First-principles data

Formula	Symmetry	Method	Result
AuIn2Ga2	P4/mbm	r2SCAN	PDOS(E_F) of gold 5d orbitals per eV per atom of Au 0.069; PDOS(E_F) of indium 5s orbitals per eV per atom of In 0.16; PDOS(E_F) of indium 5p orbitals per eV per atom of In 0.27; PDOS(E_F) of gallium 4s orbitals per eV per atom of Ga 0.086; PDOS(E_F) of gallium 4p orbitals per eV per atom of Ga 0.34
AgTi2Se4	P2/m	r2SCAN	PDOS(E_F) of silver 4d orbitals per eV per atom of Ag 0.044; PDOS(E_F) of titanium 3d orbitals per eV per atom of Ti 1.41; PDOS(E_F) of selenium 4p orbitals per eV per atom of Se 0.11
ScMgAu	P63/mmc	r2SCAN	PDOS(E_F) of scandium 3d orbitals per eV per atom of Sc 1.05; PDOS(E_F) of gold 5d orbitals per eV per atom of Au 0.045
La5Pt2As	I4/mcm	r2SCAN	PDOS(E_F) of lanthanum 5d orbitals per eV per atom of La 0.78; PDOS(E_F) of lanthanum 4f orbitals per eV per atom of La 0.097; PDOS(E_F) of platinum 5d orbitals per eV per atom of Pt 0.13; PDOS(E_F) of arsenic 4s orbitals per eV per atom of As 0.023; PDOS(E_F) of arsenic 4p orbitals per eV per atom of As 0.12
InGa14Sn	Amm2	r2SCAN	PDOS(E_F) of indium 5s orbitals per eV per atom of In 0.12; PDOS(E_F) of indium 5p orbitals per eV per atom of In 0.26; PDOS(E_F) of gallium 4s orbitals per eV per atom of Ga 0.085; PDOS(E_F) of gallium 4p orbitals per eV per atom of Ga 0.26; PDOS(E_F) of tin 5s orbitals per eV per atom of Sn 0.076; PDOS(E_F) of tin 5p orbitals per eV per atom of Sn 0.29
NiPdGa	Cm	r2SCAN	PDOS(E_F) of nickel 3d orbitals per eV per atom of Ni 0.63; PDOS(E_F) of palladium 4d orbitals per eV per atom of Pd 0.16; PDOS(E_F) of gallium 4s orbitals per eV per atom of Ga 0.042; PDOS(E_F) of gallium 4p orbitals per eV per atom of Ga 0.22
Ba2Au3Sb	Fmmm	r2SCAN	PDOS(E_F) of barium 5d orbitals per eV per atom of Ba 0.40; PDOS(E_F) of gold 5d orbitals per eV per atom of Au 0.068; PDOS(E_F) of antimony 5s orbitals per eV per atom of Sb 0.016; PDOS(E_F) of antimony 5p orbitals per eV per atom of Sb 0.44
MnZn3Ga	C2/c	r2SCAN	PDOS(E_F) of manganese 3d orbitals per eV per atom of Mn 0.76; PDOS(E_F) of zinc 3d orbitals per eV per atom of Zn 0.011; PDOS(E_F) of gallium 4s orbitals per eV per atom of Ga 0.056; PDOS(E_F) of gallium 4p orbitals per eV per atom of Ga 0.32
BaSr2In2	P4/mbm	r2SCAN	PDOS(E_F) of barium 5d orbitals per eV per atom of Ba 0.36; PDOS(E_F) of strontium 4d orbitals per eV per atom of Sr 0.39; PDOS(E_F) of indium 5s orbitals per eV per atom of In 0.033; PDOS(E_F) of indium 5p orbitals per eV per atom of In 0.73
BaF (barium monofluoride)	R-3m	r2SCAN	PDOS(E_F) of barium 5d orbitals per eV per atom of Ba 0.94; PDOS(E_F) of fluorine 2p orbitals per eV per atom of F 0.032
Rh2NiGa	Fm-3m	r2SCAN	PDOS(E_F) of rhodium 4d orbitals per eV per atom of Rh 0.72; PDOS(E_F) of nickel 3d orbitals per eV per atom of Ni 1.68; PDOS(E_F) of gallium 4s orbitals per eV per atom of Ga 0.020; PDOS(E_F) of gallium 4p orbitals per eV per atom of Ga 0.12
Ti3TaMn	C2/m	r2SCAN	PDOS(E_F) of titanium 3d orbitals per eV per atom of Ti 0.99; PDOS(E_F) of tantalum 5d orbitals per eV per atom of Ta 0.72; PDOS(E_F) of manganese 3d orbitals per eV per atom of Mn 0.45